Simulation summary

Q: What does r2SCAN meta-GGA give for Th at the coincidence heterointerface of Ir(111) on Si-terminated 3C-SiC(111) (solute at its lowest-energy site, one per 0.77 nm², with SiC strained 1.9% and 1.9% to fit a 4:3 surface-cell match at 30° rotation) (remark: an idealized interface, with no sites tried inside the SiC)?
A: The minimum Th-C distance from the solute is 2.58 angstrom, the minimum Th-Ir distance from the solute is 2.76 angstrom, the minimum Th-Si distance from the solute is 2.92 angstrom, the Bader charge of solute Th is 1.73 e, the Hirshfeld magnetic moment of the Th solute is 0.00 μ_B and the thorium solute atomic volume from Voronoi analysis is 16.2 Å^3.